DFT results

formula  symmetry  case  functional  remark  result
rhombohedral CrAl15Zn8O32  R-3m  -  r²SCANh  the magnetic order is undecided  largest atomic moment 2.45 μB; magnetisation 0.07 T
monoclinic Cd3Te2Se  Cc  bromine atom occupying a selenium lattice site (BrSe)  a hydrogen-like model (on r²SCAN+rVV10's band mass)  a hydrogen-like estimate  defect's donor level, below the conduction-band bottom 0.01 eV; defect's deepest level, from the nearer band edge 0.01 eV
MgCdZn2Te4  I-42m  -  r²SCAN+rVV10  no self-trapped carrier was found  hole self-trapping energy 0.00 eV
trigonal Ni2MgLaGe2(10-11) surface  P-3m1  non-spin-polarized  DFT (r2SCAN)  -  surface energy 1.22 J/m²
trigonal Pd25Ge9  P-3  -  DFT (r2SCAN)  -  formation energy -0.44 eV per atom
tetragonal OsEu2H5  I4mm  -  DFT (r2SCAN)  -  volume 12.8 Å³ per atom
tetragonal Co8Mn(301) surface  I4/mmm  -  DFT (r2SCAN)  -  work function 4.87 eV
thiospinel CuIr2S4  Fd-3m  -  r²SCAN+rVV10  -  formation energy -0.49 eV per atom